Calculated properties

PrPdIn in P6̄2m
functional: r2SCAN
resistivity at room temperature with current parallel to a: 100 μΩ cm
c-axis resistivity at room temperature: 49 μΩ cm

BiGaO₃ in Pmc2₁, T = 300 K
functional: r2SCAN
cutoff frequency for 50% of the phonon heat transport: 51 cm^-1
cutoff frequency for 90% of the phonon heat transport: 286 cm^-1

perovskite GdScO₃
functional: r2SCAN
average vibrational frequency of the gadolinium atoms: 127 cm^-1
average vibrational frequency of the scandium atoms: 302 cm^-1
average vibrational frequency of the oxygen atoms: 399 cm^-1

α-NaMnO2 in C2/m
functional: r2SCAN+U
average vibrational frequency of the sodium atoms: 229 cm^-1
average vibrational frequency of the manganese atoms: 273 cm^-1
average vibrational frequency of the oxygen atoms: 422 cm^-1

β-SnB₄O₇, holes
functional: HSE06 with spin–orbit coupling
highest power factor normalised by the relaxation time at room temperature: 5.5 ×10¹⁰ W/(m K² s)
highest power factor normalised by the relaxation time at 600 K: 18 ×10¹⁰ W/(m K² s)
highest power factor normalised by the relaxation time at 900 K: 32 ×10¹⁰ W/(m K² s)

Bi₂Cu₂O₂TeS in P4mm
functional: r2SCAN with spin–orbit coupling
remark: The undoped crystal's own electrons and holes change the coefficient by 10 μV/K or more up to 10²⁰ per cm³ at 300 K, up to 10²⁰ at 600 K and up to 10²¹ at 900 K, and the second set's often at heavier doping and lower temperature too. Those values hang on the gap, and on giving electrons and holes the same relaxation time. r2SCAN usually makes a gap too narrow. HSE06 gives these bands a gap of 0.27 eV
relaxation-time-normalized electrical conductivity of the undoped crystal parallel to the a axis at room temperature: 2.0 ×10¹⁸ per Ω m s
relaxation-time-normalized electrical conductivity of the undoped crystal parallel to the a axis at 600 K: 8.4 ×10¹⁸ per Ω m s
relaxation-time-normalized electrical conductivity of the undoped crystal parallel to the a axis at 900 K: 16 ×10¹⁸ per Ω m s
relaxation-time-normalized electrical conductivity of the undoped crystal parallel to the c axis at room temperature: 0.097 ×10¹⁸ per Ω m s
relaxation-time-normalized electrical conductivity of the undoped crystal parallel to the c axis at 600 K: 0.39 ×10¹⁸ per Ω m s
relaxation-time-normalized electrical conductivity of the undoped crystal parallel to the c axis at 900 K: 1.4 ×10¹⁸ per Ω m s

MgNi₂O₄ in I4₁/amd
functional: r2SCAN+U
remark: without LO-TO splitting
highest-frequency Γ mode without LO–TO splitting: 679 cm^-1

MnNbO₄ in C2/m, T = 600 K
functional: r2SCAN+U
cutoff frequency for 50% of the phonon heat transport: 69 cm^-1
cutoff frequency for 90% of the phonon heat transport: 300 cm^-1

Ba₂BiCmO₆ in P2₁/c
functional: r2SCAN
u_rms(Ba) along a at 298 K: 0.091 Å
root-mean-square displacement of barium atoms along b at 298 K: 0.104 Å
rms displacement of Ba along c at 298 K: 0.093 Å
u_rms(Bi) along a at 298 K: 0.058 Å
root-mean-square displacement of bismuth atoms along b at 298 K: 0.059 Å
rms displacement of Bi along c at 298 K: 0.058 Å

K₄SrU₃O₁₂ in Im3̄m
functional: r2SCAN
computed electronic band gap: 2.34 eV

AlZrSbO6 in P42nm
functional: r2SCAN
largest thickness-shear coupling k²: 1.1 %
maximum e_31,f: 0.53 C/m2
highest figure of merit for piezoelectric energy harvesting: 1.9 GPa

YZnSbO in P4/nmm
functional: r2SCAN
rms vibrational amplitude of yttrium along a single axis at T = 298 K: 0.087 Å
rms vibrational amplitude of zinc along a single axis at T = 298 K: 0.131 Å
rms vibrational amplitude of antimony along a single axis at T = 298 K: 0.116 Å
rms vibrational amplitude of oxygen along a single axis at T = 298 K: 0.088 Å